| crystal | space group | functional | result |
|---|---|---|---|
| SnGaInAu3 | P21/m, #11 | r2SCAN meta-GGA | interband ε2 (3 eV) 8.3; interband ε2 (5 eV) 4.0 |
| GaIrNiTi | I-4m2, #119 | r2SCAN meta-GGA | interband ε2 (3 eV) 18; interband ε2 (5 eV) 11 |
| Zn2La | P-62m, #189 | r2SCAN meta-GGA | interband ε2 (0.5 eV) 74; interband ε2 (0.75 eV) 53; interband ε2 (1 eV) 47; interband ε2 (1.25 eV) 45; interband ε2 (1.5 eV) 31; interband ε2 (2 eV) 29 |
| Al4Pt4Pd5 | I4/m, #87 | r2SCAN meta-GGA | interband ε2 (3 eV) 10; interband ε2 (5 eV) 5.4 |
| SrCa3Ga2 | Pmc21 | r2SCAN meta-GGA | interband ε2 (0.5 eV) 49; interband ε2 (0.75 eV) 24; interband ε2 (1 eV) 17; interband ε2 (1.25 eV) 18; interband ε2 (1.5 eV) 23; interband ε2 (2 eV) 17 |
| Ru2WV5 | I4/mmm, #139 | r2SCAN meta-GGA | interband ε2 (3 eV) 28; interband ε2 (5 eV) 12 |
| Ga4Zn2Pd2Mg3 | P-3m1, #164 | r2SCAN meta-GGA | interband ε2 (0.5 eV) 105; interband ε2 (0.75 eV) 63; interband ε2 (1 eV) 40; interband ε2 (1.25 eV) 24; interband ε2 (1.5 eV) 19; interband ε2 (2 eV) 13 |
| Bi9I2 | P21/m, #11 | r2SCAN+rVV10 | interband ε2 (3 eV) 21; interband ε2 (5 eV) 4.2 |
| Sn6MgBa2 | P-3m1, #164 | r2SCAN meta-GGA | interband ε2 (0.5 eV) 81; interband ε2 (0.75 eV) 42; interband ε2 (1 eV) 27; interband ε2 (1.25 eV) 23; interband ε2 (1.5 eV) 24; interband ε2 (2 eV) 21 |
| Ga4Pt2NiSr | R-3m, #166 | r2SCAN meta-GGA | interband ε2 (0.5 eV) 48; interband ε2 (0.75 eV) 51; interband ε2 (1 eV) 30; interband ε2 (1.25 eV) 19; interband ε2 (1.5 eV) 15; interband ε2 (2 eV) 15 |
| HfZr3CN3 | Pm-3m | r2SCAN meta-GGA | interband ε2 (3 eV) 2.4; interband ε2 (5 eV) 7.0 |
| Y8C3NSe4 | R-3m | r2SCAN meta-GGA | interband ε2 (0.5 eV) 0.29; interband ε2 (0.75 eV) 0.09; interband ε2 (1 eV) 0.04; interband ε2 (1.25 eV) 0.13; interband ε2 (1.5 eV) 1.3; interband ε2 (2 eV) 5.9 |
| Pt2PdTi2 | P4/mbm, #127 | r2SCAN meta-GGA | interband ε2 (3 eV) 18; interband ε2 (5 eV) 11 |
| RuHf2Si2 | Immm, #71 | r2SCAN meta-GGA | interband ε2 (0.5 eV) 46; interband ε2 (0.75 eV) 41; interband ε2 (1 eV) 36; interband ε2 (1.25 eV) 40; interband ε2 (1.5 eV) 29; interband ε2 (2 eV) 18 |
| CuPd2Mg4 | R-3m, #166 | r2SCAN meta-GGA | interband ε2 (0.5 eV) 79; interband ε2 (0.75 eV) 66; interband ε2 (1 eV) 42; interband ε2 (1.25 eV) 26; interband ε2 (1.5 eV) 15; interband ε2 (2 eV) 6.9 |
| AlCuNiTa | F-43m, #216 | r2SCAN meta-GGA | interband ε2 (3 eV) 13; interband ε2 (5 eV) 11 |
| CoRhTe6 | R-3 | r2SCAN meta-GGA | interband ε2 (0.5 eV) 68; interband ε2 (0.75 eV) 42; interband ε2 (1 eV) 41; interband ε2 (1.25 eV) 38; interband ε2 (1.5 eV) 32; interband ε2 (2 eV) 29 |
| A15 HgTi3 | Pm-3n, #223 | r2SCAN meta-GGA | interband ε2 (3 eV) 12; interband ε2 (5 eV) 6.5 |
| Ir5Ta4Hf | P4/mmm, #123 | r2SCAN meta-GGA | interband ε2 (3 eV) 26; interband ε2 (5 eV) 14 |
| BiRhY2 | P21/m, #11 | r2SCAN+rVV10 | interband ε2 (0.5 eV) 23; interband ε2 (0.75 eV) 26; interband ε2 (1 eV) 28; interband ε2 (1.25 eV) 27; interband ε2 (1.5 eV) 24; interband ε2 (2 eV) 17 |
| Ba3Pd2As4 | C2/m | r2SCAN+rVV10 | interband ε2 (0.5 eV) 9.8; interband ε2 (0.75 eV) 5.8; interband ε2 (1 eV) 8.7; interband ε2 (1.25 eV) 8.3; interband ε2 (1.5 eV) 13; interband ε2 (2 eV) 14 |
| AlV8Nb3 | P3m1, #156 | r2SCAN meta-GGA | interband ε2 (0.5 eV) 125; interband ε2 (0.75 eV) 73; interband ε2 (1 eV) 53; interband ε2 (1.25 eV) 44; interband ε2 (1.5 eV) 37; interband ε2 (2 eV) 31 |
| IrMg3Sr | Pm-3m, #221 | r2SCAN meta-GGA | interband ε2 (3 eV) 12; interband ε2 (5 eV) 3.8 |
| NiK2Br6 | Fm-3m, #225 | r2SCAN+U+rVV10 | interband ε2 (3 eV) 2.3; interband ε2 (5 eV) 0.66 |